Simulation summary

| compound | space group | system | measured | functional | remark | electron band mass [m_e] |
|---|---|---|---|---|---|---|
| CaAgPO₄ | Cmcm | - | - | GGA-PBEsol | - | 0.42 |
| ilmenite sodium antimonate | - | - | - | GGA-PBE | - | 0.40 |
| ordered PbZr₀.₅Hf₀.₅O₃ | P4mm | - | - | GGA-PBEsol | - | 0.32 |
| ordered Sn₀.₅Ge₀.₅Se | Pmn2₁ | - | - | GLLB-SC | doubtful | 0.24 |
| MgGa2S4 | Cccm | - | - | GGA-PBEsol | doubtful | 0.20 |
| Ge3HfTi2O9 | P4mm | - | - | rVV10 | - | 0.43 |
| ordered Cs₀.₅Rb₀.₅F | P4/mmm | - | - | GGA-PBEsol | - | 0.42 |
| cubic strontium nickel tungstate | - | - | - | r2SCAN meta-GGA | doubtful | 0.81 |
| ordered AlP₀.₂₅As₀.₅Sb₀.₂₅ | Pm | - | - | GGA-PBEsol | doubtful | 0.28 |
| alpha-cristobalite silica | P4₃2₁2 | at 5 GPa | SiO2 (amorphous): electron mass = 0.5 m_e (film, tunnelling effective mass, thermally grown thin oxide, Fowler-Nordheim tunnelling) | GGA-PBEsol | - | 0.47 |
| Ag₂VNbO₆ | Fm3̄m | with the lattice vectors of Na₂VNbO₆ | - | GGA-PBEsol | - | 0.27 |
| delta-gallium selenide | - | +0.5% strain applied along the [112̄0] axis | unstrained GaSe (phase not stated): electron mass = 1.6 m_e (along c) | r2SCAN+D3(BJ) | - | 0.14 |
| ordered Hf₀.₅Zr₀.₅O₂ | Pc | - | - | r2SCAN meta-GGA | doubtful | 1.97 |
| PbZn₅S₃Se₃ | P3m1 | - | - | GGA-PBE | - | 0.88 |
| Li₂HfWO₆ | C2 | ε = +1.6% along [001], all other strain components zero | - | GGA-PBE | doubtful | 4.18 |
| lead metagermanate | R32 | - | - | PBE+D3(BJ) | - | 0.58 |